1. NiAl3 (P-1): LDA density of states N(E) averaged over approximately EF ± 0.4 eV 0.441 states/eV per atom
2. HfZrTi8Mn2 (P-1): AM05 density of states N(E) averaged over approximately EF ± 0.4 eV 1.028 states/eV per atom
3. Zr5VN6 (P-3m1): HISS (remark: not the ground state; doubtful) density of states N(E) averaged over approximately EF ± 0.4 eV 0.319 states/eV per atom
4. Zr₂WN₃ (C2/m): r²SCAN+rVV10 density of states N(E) averaged over approximately EF ± 0.4 eV 0.359 states/eV per atom
5. Co₂Ge (Fm3̄m): LDA density of states N(E) averaged over approximately EF ± 0.4 eV 1.461 states/eV per atom
6. Ag3In3TeSe5 (Cm): PBEsol density of states N(E) averaged over approximately EF ± 0.4 eV 0.359 states/eV per atom, modulus of rigidity (Hill average) 23.16 GPa, E_Hill 62.41 GPa, highest Gamma-point phonon wavenumber of the calculated cell 162.6 cm^-1, mixing energy relative to AgInSe₂ and AgInTe₂ in the R3̄m structure 6.145 meV per atom, νH 0.348
7. MnIr₃ (P4/mmm): LDA (remark: not the ground state) density of states N(E) averaged over approximately EF ± 0.4 eV 1.050 states/eV per atom, maximum local spin moment 1.835 μB
8. HfNb₅N₆ (P6̄m2): r²SCAN+SOC density of states N(E) averaged over approximately EF ± 0.4 eV 0.223 states/eV per atom